Crystal  Space group  System  Method  Remark  Engineering shear strain γm corresponding to the stress maximum [%]
InAs  F-43m  in shear on (001) along [100], other stresses relaxed  PBEsol  not checked against measurements  26.9
Ni₂Al₃  P3̄m1  D513 structure, in shear on (10-11) along [-12-10], other stresses relaxed  RPBE  not checked against measurements; the indices depend on the axes' setting, which may be turned 180° about c from the usual one  26.2
TiSi2  Cmcm  C49 structure, axes a < c < b, in shear on (001) along [100], other stresses relaxed  PBEsol  not checked against measurements; in r2SCAN an instability sets in before the peak  21
cadmium selenide  P6₃mc  wurtzite structure, in shear on (10-10) along [-12-10], other stresses relaxed  RPBE  not checked against measurements  31.5
silica  P4₁2₁2  α-cristobalite structure, in shear on (001) along [010], other stresses relaxed  r2SCAN  not checked against measurements; the functionals may not fail in the same way; the crystal gives way abruptly  6.6
Pd₂Al₃  P3̄m1  D513 structure, in shear on (10-11) along [-12-10], other stresses relaxed  RPBE  not checked against measurements; the indices depend on the axes' setting, which may be turned 180° about c from the usual one; in r2SCAN an instability sets in before the peak  24.5
cobalt  P6₃/mmc  in shear on (11-20) along [0001], other stresses relaxed  RPBE  not checked against measurements; in PBEsol an instability sets in before the peak  15
iridium monosilicide  Pnma  MnP-type structure, axes b < a < c, in shear on (101) along [010], other stresses relaxed  PBEsol  not checked against measurements; in r2SCAN an instability sets in before the peak  15.8
AuAl2  Fm-3m  fluorite-type structure, in shear on (001) along [110], other stresses relaxed  r2SCAN  not checked against measurements; in r2SCAN an instability sets in before the peak  24.5
palladium silicide  P6̄2m  Fe2P-type structure, in shear on (0001) along [-12-10], other stresses relaxed  RPBE  not checked against measurements  15.4
beryllium  P6₃/mmc  in shear on (0001) along [2-1-10], other stresses relaxed  r2SCAN  not checked against measurements  17.5
VN  Fm-3m  in shear on (001) along [110], other stresses relaxed  r2SCAN  not checked against measurements; in r2SCAN the structure is unstable, or nearly so, even before it's strained; run without spin, though a magnetic state lies lower at the highest stress; earlier instabilities weren't tested  38.5
zirconium  P6₃/mmc  in shear on (10-10) along [-12-10], other stresses relaxed  r2SCAN  not checked against measurements  8.8
dimolybdenum carbide  Pbcn  ζ-Fe2N-type structure, axes a < c < b, in shear on (100) along [001], other stresses relaxed  r2SCAN  not checked against measurements  17.5